* Ba1 Co2 F6 [P-31m, trigonal], +2.4% uniaxial strain along [11-20]: PBEsol+U total magnetic moment per atom 0.7 μB/atom
* VTiCN [I41md]: SevenNet-l3i5 (machine-learned potential) G$_{VRH}$ 123.2 GPa, isotropic Young's modulus in the Voigt–Reuss–Hill (VRH) scheme 319.1 GPa, elastic stiffness constant C$_{11}$ 524.8 GPa, elastic stiffness constant C$_{12}$ 133.3 GPa, elastic stiffness constant C$_{13}$ 141.9 GPa, elastic stiffness constant C$_{33}$ 457.0 GPa